DFT results

1. alpha-quartz SiO2, +1.5% [0001]/[11-20] shear strain: vdW-DF-C09 (remark: doubtful) directional harmonic mean hole mass ⟨1/mh*⟩⁻¹ 3.089 m₀
2. TaFe2 in #227: PET-OMat-S (machine-learned potential) E_form -0.21 eV per atom [experimental value: TaFe2 (P63/mmc): formation enthalpy = -13.8 kcal/mol (298 K)]
3. Cu2ZnZrSe3Te in #8: HSE06 calculated smallest direct gap 1.427 eV
4. Hf2RhHg3 in #99: LDA 589 nm reflectivity 53.27 %, n(589 nm) 3.574, imaginary part of the refractive index at 589 nm 3.110, n(193 nm) 1.174, imaginary part of the refractive index at 193 nm 1.944
5. Ti2SnN in #194, (0001) plane strained biaxially by -2%: AM05 calculated Eg 0.00 eV
6. SbN2F5 in #71: evGW@r2SCAN calculated smallest direct gap 10.85 eV
7. HfTaMoS6 in #146: r2SCAN+rVV10 DOS within ~0.2 eV of EF 0.135 states/eV per atom, spin polarization P close to the Fermi level 38.03 %, largest on-site spin moment 1.889 μB
8. Ni2BiCuIn8 in P422: rVV10 (remark: doubtful: it includes the strain energy of another functional's geometry) E_form 0.05 eV per atom
9. Zr7C3N4 in #166, under uniaxial strain of -1% in the [11-20] direction: PET-MAD-S 1.6 (machine-learned potential) strain energy 1.464 meV atom⁻¹, uniaxial stress (+ tensile, − compressive) -3.610 GPa
10. CuAlO2 in #33: MACE-MPA-0 (machine-learned potential) minimum optical phonon frequency ω_min at the Γ point (imaginary modes negative) 36.15 cm⁻¹
11. Rb2Li2SeTe in #99: MN12-SX calculated Eg 2.63 eV
12. Ni2Cu4Al in #160: PBEsol length of lattice vector a 2.561 Å, c 42.35 Å, D_calc 8.256 g cm⁻³, average nearest-neighbor distance 2.482 Å, shortest Al–neighbor distance in the first coordination shell 2.432 Å, longest Al bond length in the first coordination shell 2.567 Å
13. Au5Al in Pmmn: PBEsol (remark: without LO-TO splitting) highest optical phonon frequency at Γ 268 cm⁻¹
14. K2Ru4As3P in #38: HSE06 DOS within ~0.2 eV of EF 0.367 states/eV per atom
15. CrGeAl2 in #139: r2SCAN average volume per atom 15.0 Å^3/atom
16. RbMgAs in #129: HSE06 E_form -0.76 eV per atom
17. LaSi4C4 in P-6m2: PBEsol calculated Eg 0.00 eV
18. Ni3Sb2 in Ibam, +2% biaxial strain in the (001) plane: HSE06 calculated Eg 0.00 eV
19. HfRuNiSi2 in #66: SevenNet-l3i5 (machine-learned potential) average volume per atom 14.7 Å^3/atom
20. MgPb3Sn2S6 in #156, (0001) plane strained biaxially by -1.5%: SG4 calculated Eg 0.00 eV
21. ScMo2B6 in #191: SevenNet-l3i5 (machine-learned potential) E_form -0.58 eV per atom
22. Zr2N2O in #139: PBEsol+U average volume per atom 17.6 Å^3/atom
23. LaFeCuAl5 in Imm2, +2.25% shear strain between [001] and [010]: mBEEF DOS within ~0.2 eV of EF 0.484 states/eV per atom
24. BaTaRhO6 in #149: SCAN+rVV10 largest on-site spin moment 1.057 μB